Simulation summary

Calculations on the F-O pair (F_{i}–O_{i}) in diamond cubic Si (Fd-3m, No. 227) (charge -1, Cs symmetry, atom: the defect's O, with 2 Si as neighbours) with r2SCAN yield an angle between two O–Si bonds at the central oxygen atom of 132 degrees.

With r2SCAN, we obtain for the Ge-O pair (GeSi–OC) in 4H-SiC (4H polytype, charge 0, C1 symmetry, atom: the defect's O, with 2 Si as neighbours) an angle between two O–Si bonds at the central oxygen atom of 141 degrees.